Relaxed structures from a DFT study of CH3CHI adsorbed on Mo(110) precovered with 1.7 PhEt per nm²

They can include metastable forms and reference structures, such as a clean host or a free molecule. Learned potentials proposed many of the starting structures, and made any amorphous part.

A slab (C26H34IMo100), relaxed in rev-vdW-DF2 with the first 50 atoms held:
161
Lattice="13.6343 0 0 -4.5448 12.8545 0 0 0 27.5" pbc="T T F"
Mo 0 0 6
Mo 2.727 0 6
Mo 5.454 0 6
Mo 8.181 0 6
Mo 10.907 0 6
Mo -0.909 2.571 6
Mo 1.818 2.571 6
Mo 4.545 2.571 6
Mo 7.272 2.571 6
Mo 9.998 2.571 6
Mo -1.818 5.142 6
Mo 0.909 5.142 6
Mo 3.636 5.142 6
Mo 6.363 5.142 6
Mo 9.089 5.142 6
Mo -2.727 7.713 6
Mo 0 7.713 6
Mo 2.727 7.713 6
Mo 5.454 7.713 6
Mo 8.181 7.713 6
Mo -3.636 10.284 6
Mo -0.909 10.284 6
Mo 1.818 10.284 6
Mo 4.545 10.284 6
Mo 7.272 10.284 6
Mo 0.909 1.286 8.226
Mo 3.636 1.286 8.226
Mo 6.363 1.286 8.226
Mo 9.089 1.286 8.226
Mo 11.816 1.286 8.226
Mo 0 3.856 8.226
Mo 2.727 3.856 8.226
Mo 5.454 3.856 8.226
Mo 8.181 3.856 8.226
Mo 10.907 3.856 8.226
Mo -0.909 6.427 8.226
Mo 1.818 6.427 8.226
Mo 4.545 6.427 8.226
Mo 7.272 6.427 8.226
Mo 9.999 6.427 8.226
Mo -1.818 8.998 8.226
Mo 0.909 8.998 8.226
Mo 3.636 8.998 8.226
Mo 6.363 8.998 8.226
Mo 9.089 8.998 8.226
Mo -2.727 11.569 8.226
Mo 0 11.569 8.226
Mo 2.727 11.569 8.226
Mo 5.454 11.569 8.226
Mo 8.181 11.569 8.226
Mo 10.905 0.007 10.434
Mo 4.548 2.565 10.427
Mo 6.373 5.138 10.423
Mo -0.004 7.709 10.445
Mo 2.715 7.739 10.446
Mo 8.192 7.707 10.424
Mo -3.63 10.282 10.433
Mo 4.54 10.273 10.441
Mo 13.625 0.008 10.462
Mo -0.905 2.582 10.454
Mo 1.819 2.568 10.457
Mo 7.271 2.563 10.476
Mo 9.998 2.581 10.478
Mo 0.891 5.143 10.452
Mo 3.632 5.145 10.464
Mo 11.803 5.132 10.458
Mo 9.091 5.155 10.464
Mo 5.465 7.715 10.451
Mo 10.906 7.702 10.497
Mo -0.894 10.274 10.472
Mo 1.827 10.3 10.456
Mo 7.27 10.275 10.466
Mo -1.818 12.847 10.455
Mo 3.646 12.838 10.461
Mo 0.91 12.853 10.465
Mo 0.919 1.275 12.589
Mo 3.637 1.286 12.589
Mo 6.341 1.284 12.583
Mo 0.018 3.838 12.586
Mo 2.73 3.81 12.569
Mo 10.91 3.865 12.585
Mo 4.515 6.428 12.559
Mo 7.275 6.409 12.632
Mo 10.016 6.404 12.63
Mo -1.835 9.047 12.608
Mo 3.654 8.983 12.572
Mo 6.368 8.984 12.572
Mo 9.089 9.011 12.639
Mo -2.713 11.592 12.602
Mo -0.006 11.595 12.596
Mo 2.717 11.589 12.586
Mo 8.236 11.551 12.58
Mo 9.079 1.289 12.745
Mo 11.809 1.27 12.697
Mo 5.452 3.865 12.691
Mo -0.874 6.418 12.677
Mo 1.869 6.393 12.725
Mo 0.911 8.99 12.694
Mo 5.467 11.561 12.663
Mo 8.181 3.859 12.752
C 5.508 5.553 14.586
C -0.554 8.238 14.609
C 7.02 12.28 14.588
C 6.624 3.379 14.844
H 4.605 6.151 14.843
C 6.776 6.251 14.817
C 1.881 8 14.782
C 5.739 11.606 14.842
C 4.578 12.457 14.793
C 11.726 0.852 14.876
C 9.223 1.053 14.919
C 10.544 1.654 14.896
C 7.923 4.032 14.93
C 5.388 4.12 14.873
C 7.972 5.479 14.863
C 0.418 5.979 14.887
C 1.75 6.549 14.909
C -0.738 6.807 14.856
H -1.413 8.865 14.908
C 0.739 8.879 14.872
H 7.91 11.673 14.861
H 2.849 8.418 15.104
H 3.624 12.019 15.128
H 6.563 2.335 15.182
H 3.261 3.956 15.213
H 0.312 4.942 15.226
H 8.896 5.973 15.204
H 6.451 9.608 15.214
H 10.635 2.687 15.253
H -1.695 6.461 15.26
H 6.765 7.251 15.258
H 12.639 1.21 15.356
H 2.537 5.998 15.428
I 9.606 9.46 15.35
H 0.026 10.842 15.385
H 8.425 1.563 15.459
H 8.733 3.534 15.465
H 4.713 9.844 15.494
H 4.179 2.492 15.564
C 5.703 10.317 15.632
H 1.769 10.614 15.596
C 4.211 3.592 15.661
C 0.791 10.118 15.735
C 10.084 7.505 16.342
H -2.538 7.747 16.718
C 4.268 3.994 17.141
C 5.988 10.522 17.125
H 8.1 7.122 17.184
C 0.563 9.803 17.22
H 4.272 5.089 17.256
H 6.982 10.969 17.277
H -0.423 9.338 17.376
C 9.141 7.287 17.503
H 5.184 3.607 17.614
H 1.328 9.105 17.594
H 5.239 11.192 17.576
H 3.403 3.596 17.692
H 5.962 9.563 17.665
H 0.607 10.719 17.828
H 9.469 6.356 18.007
H 9.134 8.076 18.281

A slab (C26H34IMo100), relaxed in rev-vdW-DF2 with the first 50 atoms held:
161
Lattice="13.6343 0 0 -4.5448 12.8545 0 0 0 27.5" pbc="T T F"
Mo 0 0 6
Mo 2.727 0 6
Mo 5.454 0 6
Mo 8.181 0 6
Mo 10.907 0 6
Mo -0.909 2.571 6
Mo 1.818 2.571 6
Mo 4.545 2.571 6
Mo 7.272 2.571 6
Mo 9.998 2.571 6
Mo -1.818 5.142 6
Mo 0.909 5.142 6
Mo 3.636 5.142 6
Mo 6.363 5.142 6
Mo 9.089 5.142 6
Mo -2.727 7.713 6
Mo 0 7.713 6
Mo 2.727 7.713 6
Mo 5.454 7.713 6
Mo 8.181 7.713 6
Mo -3.636 10.284 6
Mo -0.909 10.284 6
Mo 1.818 10.284 6
Mo 4.545 10.284 6
Mo 7.272 10.284 6
Mo 0.909 1.286 8.226
Mo 3.636 1.286 8.226
Mo 6.363 1.286 8.226
Mo 9.089 1.286 8.226
Mo 11.816 1.286 8.226
Mo 0 3.856 8.226
Mo 2.727 3.856 8.226
Mo 5.454 3.856 8.226
Mo 8.181 3.856 8.226
Mo 10.907 3.856 8.226
Mo -0.909 6.427 8.226
Mo 1.818 6.427 8.226
Mo 4.545 6.427 8.226
Mo 7.272 6.427 8.226
Mo 9.999 6.427 8.226
Mo -1.818 8.998 8.226
Mo 0.909 8.998 8.226
Mo 3.636 8.998 8.226
Mo 6.363 8.998 8.226
Mo 9.089 8.998 8.226
Mo -2.727 11.569 8.226
Mo 0 11.569 8.226
Mo 2.727 11.569 8.226
Mo 5.454 11.569 8.226
Mo 8.181 11.569 8.226
Mo -0.892 2.575 10.446
Mo 4.549 2.566 10.435
Mo 6.371 5.141 10.435
Mo 11.814 5.126 10.448
Mo 0.003 7.704 10.442
Mo 8.194 7.716 10.439
Mo 1.83 10.292 10.45
Mo 6.369 12.848 10.432
Mo -0.004 0.016 10.459
Mo 1.829 2.565 10.465
Mo 7.253 2.575 10.45
Mo 9.997 2.573 10.478
Mo 0.896 5.14 10.461
Mo 3.632 5.146 10.478
Mo 9.086 5.153 10.462
Mo -2.715 7.698 10.47
Mo 2.719 7.732 10.453
Mo 5.471 7.708 10.472
Mo -0.901 10.273 10.461
Mo 4.547 10.263 10.45
Mo 7.255 10.279 10.462
Mo 9.979 10.293 10.454
Mo -1.81 12.849 10.451
Mo 3.647 12.843 10.462
Mo 0.916 12.853 10.461
Mo 0.939 1.258 12.593
Mo 3.649 1.279 12.586
Mo 6.375 1.27 12.589
Mo 9.064 1.298 12.585
Mo 0.021 3.842 12.575
Mo 2.741 3.822 12.582
Mo 10.933 3.861 12.573
Mo 4.517 6.444 12.576
Mo 10.012 6.408 12.587
Mo -1.863 9.037 12.602
Mo 3.649 8.997 12.592
Mo 6.395 8.992 12.596
Mo 9.102 8.974 12.576
Mo -2.682 11.561 12.594
Mo -0.005 11.577 12.597
Mo 2.723 11.569 12.577
Mo 11.835 1.264 12.683
Mo 5.482 3.853 12.688
Mo -0.887 6.431 12.69
Mo 7.275 6.408 12.685
Mo 0.897 8.988 12.678
Mo 8.224 11.545 12.728
Mo 5.476 11.566 12.674
Mo 8.218 3.83 12.751
Mo 1.852 6.4 12.75
C 10.272 0.516 14.581
C 5.655 5.6 14.581
C -0.664 8.244 14.589
C 12.711 0.286 14.842
H 9.384 1.14 14.844
H 4.775 6.237 14.838
C 1.78 8.043 14.791
C 0.623 8.909 14.848
C 11.566 1.162 14.86
C 6.676 3.377 14.858
C 8 3.976 14.943
C 5.471 4.167 14.867
C 8.103 5.423 14.888
C 0.346 6.005 14.915
C 6.938 6.249 14.86
C 1.669 6.595 14.934
C -0.829 6.818 14.878
H -1.554 8.868 14.85
C 6.712 11.111 14.85
C 8.039 11.695 14.914
C 5.545 11.941 14.854
H 2.736 8.479 15.114
H 0.034 0.708 15.181
H 6.59 2.336 15.199
H 10.941 3.199 15.22
H 3.342 4.096 15.209
H 9.043 5.87 15.235
H 6.624 10.075 15.209
H 0.256 4.973 15.271
H -1.751 6.458 15.339
H 6.972 7.246 15.323
H -0.101 10.879 15.329
H 4.634 11.583 15.341
H 8.841 11.118 15.38
H 8.788 3.417 15.451
H 2.47 6.063 15.452
H 1.645 10.659 15.549
H 4.2 2.599 15.582
H -0.998 2.861 15.594
C 11.618 2.439 15.67
C 4.275 3.698 15.665
C 0.668 10.163 15.692
C 11.243 2.221 17.142
C 4.349 4.12 17.139
I 4.749 8.625 17.137
H 10.22 1.826 17.237
H 4.394 5.216 17.24
C 0.437 9.871 17.181
C 6.867 8.633 17.283
H -0.546 9.403 17.344
H 11.925 1.497 17.613
H 5.248 3.701 17.617
H 7.186 7.631 17.588
H 1.207 9.187 17.57
H 7.148 10.759 17.586
H 11.297 3.163 17.709
H 3.468 3.762 17.694
H 0.476 10.798 17.773
H 8.556 9.729 17.947
C 7.456 9.792 18.013
H 7.201 9.82 19.093

A slab (C26H34IMo100), relaxed in rev-vdW-DF2 with the first 50 atoms held:
161
Lattice="13.6343 0 0 -4.5448 12.8545 0 0 0 27.5" pbc="T T F"
Mo 0 0 6
Mo 2.727 0 6
Mo 5.454 0 6
Mo 8.181 0 6
Mo 10.907 0 6
Mo -0.909 2.571 6
Mo 1.818 2.571 6
Mo 4.545 2.571 6
Mo 7.272 2.571 6
Mo 9.998 2.571 6
Mo -1.818 5.142 6
Mo 0.909 5.142 6
Mo 3.636 5.142 6
Mo 6.363 5.142 6
Mo 9.089 5.142 6
Mo -2.727 7.713 6
Mo 0 7.713 6
Mo 2.727 7.713 6
Mo 5.454 7.713 6
Mo 8.181 7.713 6
Mo -3.636 10.284 6
Mo -0.909 10.284 6
Mo 1.818 10.284 6
Mo 4.545 10.284 6
Mo 7.272 10.284 6
Mo 0.909 1.286 8.226
Mo 3.636 1.286 8.226
Mo 6.363 1.286 8.226
Mo 9.089 1.286 8.226
Mo 11.816 1.286 8.226
Mo 0 3.856 8.226
Mo 2.727 3.856 8.226
Mo 5.454 3.856 8.226
Mo 8.181 3.856 8.226
Mo 10.907 3.856 8.226
Mo -0.909 6.427 8.226
Mo 1.818 6.427 8.226
Mo 4.545 6.427 8.226
Mo 7.272 6.427 8.226
Mo 9.999 6.427 8.226
Mo -1.818 8.998 8.226
Mo 0.909 8.998 8.226
Mo 3.636 8.998 8.226
Mo 6.363 8.998 8.226
Mo 9.089 8.998 8.226
Mo -2.727 11.569 8.226
Mo 0 11.569 8.226
Mo 2.727 11.569 8.226
Mo 5.454 11.569 8.226
Mo 8.181 11.569 8.226
Mo 2.718 -0.001 10.438
Mo 1.802 2.577 10.443
Mo 4.543 2.565 10.425
Mo 9.997 2.559 10.445
Mo 0.874 5.145 10.436
Mo 9.095 5.14 10.433
Mo 6.366 5.157 10.447
Mo 8.183 7.739 10.427
Mo -3.607 10.265 10.438
Mo 6.351 12.849 10.434
Mo 0.909 12.853 10.447
Mo 13.622 0.003 10.461
Mo 7.269 2.561 10.485
Mo 12.707 2.572 10.453
Mo 11.793 5.133 10.458
Mo 3.622 5.158 10.482
Mo -2.706 7.711 10.461
Mo 0.025 7.688 10.46
Mo 2.727 7.712 10.507
Mo 5.447 7.731 10.455
Mo -0.888 10.27 10.462
Mo 1.843 10.291 10.456
Mo 4.557 10.263 10.459
Mo 7.274 10.279 10.483
Mo 3.646 12.836 10.464
Mo 9.946 6.479 12.548
Mo 2.747 11.627 12.547
Mo 0.914 1.278 12.601
Mo 3.616 1.27 12.551
Mo 6.371 1.29 12.589
Mo 0.024 3.793 12.561
Mo 2.648 3.852 12.559
Mo 10.907 3.911 12.639
Mo 7.227 6.366 12.586
Mo 3.683 8.945 12.636
Mo 6.357 9.018 12.647
Mo 0.952 9.134 12.649
Mo 8.265 11.548 12.56
Mo -2.709 11.572 12.568
Mo -0.018 11.645 12.563
Mo 11.817 1.276 12.71
Mo 5.337 3.788 12.667
Mo 8.15 3.882 12.727
Mo -0.885 6.447 12.746
Mo 4.595 6.384 12.701
Mo -1.806 9.003 12.663
Mo 9.133 8.955 12.66
Mo 5.464 11.574 12.672
Mo 9.117 1.318 12.751
Mo 1.77 6.348 12.791
C 11.136 5.445 14.128
H 10.385 6.322 14.376
C 7.103 12.399 14.551
C 6.453 3.085 14.717
C 4.994 5.075 14.721
C 7.494 5.348 14.716
C 6.152 5.965 14.687
C -0.737 7.665 14.729
C 2.036 8.538 14.66
C -0.367 9.073 14.715
C 10.579 1.744 14.753
C 0.36 6.67 14.778
H 7.993 11.784 14.807
C 11.821 0.976 14.86
C 9.268 1.116 14.918
H 1.137 1.257 14.93
C 5.133 3.643 14.877
C 7.652 3.909 14.865
C 1.758 7.099 14.851
C 0.989 9.515 14.866
C 5.837 11.734 14.857
C 4.663 12.528 14.899
H 6.544 2.019 15.001
H 3.059 8.865 14.957
H -1.136 9.792 15.039
H 10.63 2.775 15.109
H 4.05 5.488 15.097
H 4.072 1.806 15.241
H 8.264 5.96 15.194
H 6.065 6.906 15.236
I 8.035 8.973 15.215
H 2.186 11.263 15.17
H 0.447 11.563 15.238
H 3.06 3.259 15.302
H 0.144 5.756 15.333
H -1.622 7.452 15.332
H 5.835 10.74 15.305
H 3.75 12.074 15.286
H 8.503 1.638 15.494
H 8.472 3.555 15.497
C 1.236 10.839 15.536
C 4.055 2.86 15.587
H -1.457 4.219 15.605
C 11.411 5.005 15.562
H 2.403 6.554 15.552
H -3.915 12.595 15.736
C 0.597 0.837 15.813
C 12.821 1.397 15.922
H -0.752 2.498 15.928
H 10.494 4.613 16.04
H -1.882 5.829 16.216
H 1.2 1.133 16.687
H 12.402 1.107 16.908
C 4.218 2.904 17.112
C 1.276 10.721 17.065
H 5.186 2.475 17.415
H 2.076 10.035 17.383
H 4.179 3.94 17.482
H 0.322 10.331 17.45
H 1.458 11.702 17.531
H 3.421 2.332 17.61

A slab (C26H34IMo100), relaxed in rev-vdW-DF2 with the first 50 atoms held:
161
Lattice="13.6343 0 0 -4.5448 12.8545 0 0 0 27.5" pbc="T T F"
Mo 0 0 6
Mo 2.727 0 6
Mo 5.454 0 6
Mo 8.181 0 6
Mo 10.907 0 6
Mo -0.909 2.571 6
Mo 1.818 2.571 6
Mo 4.545 2.571 6
Mo 7.272 2.571 6
Mo 9.998 2.571 6
Mo -1.818 5.142 6
Mo 0.909 5.142 6
Mo 3.636 5.142 6
Mo 6.363 5.142 6
Mo 9.089 5.142 6
Mo -2.727 7.713 6
Mo 0 7.713 6
Mo 2.727 7.713 6
Mo 5.454 7.713 6
Mo 8.181 7.713 6
Mo -3.636 10.284 6
Mo -0.909 10.284 6
Mo 1.818 10.284 6
Mo 4.545 10.284 6
Mo 7.272 10.284 6
Mo 0.909 1.286 8.226
Mo 3.636 1.286 8.226
Mo 6.363 1.286 8.226
Mo 9.089 1.286 8.226
Mo 11.816 1.286 8.226
Mo 0 3.856 8.226
Mo 2.727 3.856 8.226
Mo 5.454 3.856 8.226
Mo 8.181 3.856 8.226
Mo 10.907 3.856 8.226
Mo -0.909 6.427 8.226
Mo 1.818 6.427 8.226
Mo 4.545 6.427 8.226
Mo 7.272 6.427 8.226
Mo 9.999 6.427 8.226
Mo -1.818 8.998 8.226
Mo 0.909 8.998 8.226
Mo 3.636 8.998 8.226
Mo 6.363 8.998 8.226
Mo 9.089 8.998 8.226
Mo -2.727 11.569 8.226
Mo 0 11.569 8.226
Mo 2.727 11.569 8.226
Mo 5.454 11.569 8.226
Mo 8.181 11.569 8.226
Mo -0.893 2.576 10.443
Mo 4.549 2.564 10.435
Mo 6.371 5.146 10.443
Mo 11.813 5.128 10.446
Mo 0.003 7.703 10.44
Mo 8.193 7.716 10.435
Mo 6.367 12.844 10.432
Mo -0.006 0.015 10.463
Mo 1.826 2.564 10.459
Mo 7.249 2.575 10.453
Mo 9.995 2.574 10.474
Mo 0.895 5.141 10.456
Mo 3.635 5.147 10.478
Mo 9.087 5.152 10.457
Mo -2.715 7.699 10.47
Mo 2.726 7.73 10.459
Mo 5.471 7.709 10.477
Mo -0.9 10.273 10.461
Mo 1.833 10.29 10.45
Mo 4.549 10.263 10.454
Mo 7.256 10.278 10.46
Mo 9.98 10.295 10.453
Mo 0.917 12.85 10.461
Mo 3.647 12.841 10.465
Mo -1.81 12.85 10.454
Mo 0.931 1.254 12.597
Mo 3.646 1.277 12.58
Mo 6.383 1.27 12.596
Mo 9.075 1.303 12.579
Mo 0.019 3.845 12.568
Mo 2.722 3.816 12.57
Mo 10.929 3.872 12.573
Mo 4.516 6.413 12.607
Mo 10.01 6.411 12.584
Mo -1.865 9.037 12.601
Mo 3.653 8.993 12.603
Mo 6.388 8.978 12.592
Mo 9.101 8.979 12.573
Mo -2.684 11.558 12.594
Mo -0.004 11.575 12.599
Mo 2.728 11.572 12.575
Mo 11.834 1.281 12.673
Mo 8.215 3.836 12.745
Mo 5.461 3.857 12.691
Mo -0.888 6.435 12.691
Mo 1.851 6.393 12.742
Mo 7.286 6.403 12.678
Mo 0.902 8.986 12.665
Mo 8.22 11.537 12.731
Mo 5.492 11.569 12.681
C 10.306 0.589 14.584
C 5.518 5.445 14.646
C -0.656 8.246 14.587
C 12.752 0.39 14.813
H 9.414 1.204 14.846
C 6.653 3.258 14.791
C 1.79 8.065 14.786
H -1.55 8.864 14.847
C 0.627 8.919 14.842
C 11.594 1.248 14.853
C 7.955 3.905 14.929
C 5.418 4.001 14.886
C 7.996 5.353 14.918
C 0.374 6.016 14.914
C 6.8 6.13 14.862
C 1.692 6.614 14.916
C -0.809 6.819 14.879
C 6.777 11.205 14.888
C 8.095 11.796 14.919
C 5.594 12.012 14.857
H 4.636 6.034 15.001
H 0.074 0.828 15.141
H 6.61 2.2 15.096
H 2.741 8.502 15.119
H 4.066 2.37 15.234
H 10.949 3.288 15.165
H 6.692 10.172 15.235
H -0.089 10.918 15.204
H 0.294 4.983 15.27
H 8.911 5.831 15.283
H -1.726 6.454 15.347
H 6.787 7.12 15.327
H 4.683 11.652 15.342
H 8.752 3.368 15.448
H 3.336 3.971 15.421
H 2.516 6.112 15.439
H 8.909 11.238 15.389
H -0.982 2.975 15.533
H 1.647 10.688 15.496
C 11.639 2.546 15.628
C 4.254 3.387 15.633
C 0.659 10.211 15.628
I 4.828 8.878 16.971
C 11.276 2.368 17.109
C 4.487 3.281 17.146
C 0.367 10.012 17.121
H 10.258 1.964 17.223
C 4.157 6.888 17.269
H -0.614 9.534 17.273
H 5.344 2.623 17.358
H 5.043 6.3 17.533
H 11.97 1.665 17.595
H 3.604 2.856 17.645
H 11.325 3.327 17.645
H 4.697 4.262 17.592
H 1.134 9.377 17.587
H 0.359 10.978 17.648
H 2.077 7.271 17.73
C 2.95 6.734 18.133
H 2.684 5.663 18.181
H 3.091 7.076 19.18

A slab (C24H30Mo100), relaxed in rev-vdW-DF2 with the first 50 atoms held:
154
Lattice="13.6343 0 0 -4.5448 12.8545 0 0 0 27.5" pbc="T T F"
Mo 0 0 6
Mo 2.727 0 6
Mo 5.454 0 6
Mo 8.181 0 6
Mo 10.907 0 6
Mo -0.909 2.571 6
Mo 1.818 2.571 6
Mo 4.545 2.571 6
Mo 7.272 2.571 6
Mo 9.998 2.571 6
Mo -1.818 5.142 6
Mo 0.909 5.142 6
Mo 3.636 5.142 6
Mo 6.363 5.142 6
Mo 9.089 5.142 6
Mo -2.727 7.713 6
Mo 0 7.713 6
Mo 2.727 7.713 6
Mo 5.454 7.713 6
Mo 8.181 7.713 6
Mo -3.636 10.284 6
Mo -0.909 10.284 6
Mo 1.818 10.284 6
Mo 4.545 10.284 6
Mo 7.272 10.284 6
Mo 0.909 1.286 8.226
Mo 3.636 1.286 8.226
Mo 6.363 1.286 8.226
Mo 9.089 1.286 8.226
Mo 11.816 1.286 8.226
Mo 0 3.856 8.226
Mo 2.727 3.856 8.226
Mo 5.454 3.856 8.226
Mo 8.181 3.856 8.226
Mo 10.907 3.856 8.226
Mo -0.909 6.427 8.226
Mo 1.818 6.427 8.226
Mo 4.545 6.427 8.226
Mo 7.272 6.427 8.226
Mo 9.999 6.427 8.226
Mo -1.818 8.998 8.226
Mo 0.909 8.998 8.226
Mo 3.636 8.998 8.226
Mo 6.363 8.998 8.226
Mo 9.089 8.998 8.226
Mo -2.727 11.569 8.226
Mo 0 11.569 8.226
Mo 2.727 11.569 8.226
Mo 5.454 11.569 8.226
Mo 8.181 11.569 8.226
Mo 2.73 -0.001 10.448
Mo 10.907 0.007 10.434
Mo 4.553 2.571 10.429
Mo 6.37 5.141 10.43
Mo 0.002 7.707 10.444
Mo 8.191 7.715 10.433
Mo -3.633 10.279 10.431
Mo 4.538 10.27 10.447
Mo 5.456 0.002 10.466
Mo 13.63 0.005 10.467
Mo -0.901 2.579 10.454
Mo 1.822 2.57 10.459
Mo 7.273 2.562 10.476
Mo 9.998 2.58 10.476
Mo 0.891 5.144 10.459
Mo 3.629 5.145 10.472
Mo 11.81 5.127 10.455
Mo 9.083 5.153 10.461
Mo -2.716 7.696 10.477
Mo 2.711 7.737 10.452
Mo 5.463 7.71 10.456
Mo -0.9 10.276 10.472
Mo 1.823 10.301 10.457
Mo 7.263 10.286 10.463
Mo 3.648 12.835 10.464
Mo 0.926 1.262 12.593
Mo 3.636 1.291 12.589
Mo 6.342 1.283 12.581
Mo 0.022 3.836 12.587
Mo 2.734 3.822 12.574
Mo 10.919 3.86 12.576
Mo 4.512 6.448 12.568
Mo 10.002 6.41 12.587
Mo -1.877 9.046 12.605
Mo 3.652 8.989 12.571
Mo 6.379 8.988 12.583
Mo 9.088 9 12.579
Mo 8.245 11.517 12.597
Mo -2.716 11.577 12.616
Mo -0.024 11.588 12.598
Mo 2.715 11.589 12.588
Mo 11.814 1.267 12.685
Mo 5.47 3.871 12.698
Mo 8.192 3.853 12.75
Mo -0.894 6.428 12.688
Mo 7.271 6.428 12.669
Mo 0.899 8.998 12.691
Mo 5.475 11.557 12.67
Mo 9.089 1.285 12.751
Mo 1.848 6.404 12.751
C 5.614 5.632 14.578
C -0.668 8.238 14.583
C 7.03 12.23 14.582
C 6.687 3.435 14.847
H 4.717 6.248 14.827
C 1.772 8.029 14.823
H -1.557 8.864 14.846
C 5.745 11.57 14.849
H 7.919 11.603 14.838
C 4.589 12.432 14.8
C 11.751 0.803 14.861
C 9.247 1.028 14.926
C 10.574 1.615 14.895
C 7.999 4.062 14.931
C 5.459 4.196 14.865
C 8.069 5.513 14.872
C 0.33 5.993 14.901
C 6.884 6.309 14.858
C 1.656 6.58 14.936
C -0.84 6.812 14.873
C 0.619 8.898 14.863
H 3.633 12.001 15.136
H 6.612 2.397 15.196
H 0.235 4.958 15.249
H 9 5.977 15.221
H 2.725 8.459 15.165
H 6.482 9.593 15.234
H 12.668 1.152 15.342
H 10.679 2.644 15.256
H 3.342 4.081 15.264
H -1.763 6.457 15.337
H 6.887 7.298 15.319
H 2.45 6.032 15.448
H -0.119 10.859 15.352
H 8.457 1.546 15.473
H 8.796 3.543 15.464
H 4.737 9.792 15.497
H 4.237 2.607 15.62
C 5.714 10.287 15.644
H 1.623 10.649 15.585
C 4.294 3.707 15.696
C 0.648 10.145 15.718
C 5.978 10.506 17.14
C 4.397 4.135 17.167
C 0.407 9.843 17.203
H 4.42 5.232 17.262
H 6.963 10.97 17.302
H -0.576 9.371 17.354
H 5.318 3.741 17.623
H 1.173 9.156 17.593
H 5.216 11.17 17.577
H 3.54 3.761 17.747
H 5.956 9.552 17.689
H 0.436 10.766 17.802
